Calculated properties

We ran r2SCAN on CaBiSe2Br [C2/m] (on the lattice of CaBiS2Br) and found that its average nearest-neighbour interatomic distance is 2.791 Å and its avg. 1NN shell distance (Se site) is 2.857 Å. We ran r2SCAN on Ga3AlMg4Ba4 [I4mm] (+1.5% uniaxial strain along [110], other dimensions held) and found that its average nearest-neighbour interatomic distance is 3.109 Å, its min. Mg–1NN distance is 2.851 Å and its largest Mg–ligand distance in the first coordination shell is 2.935 Å.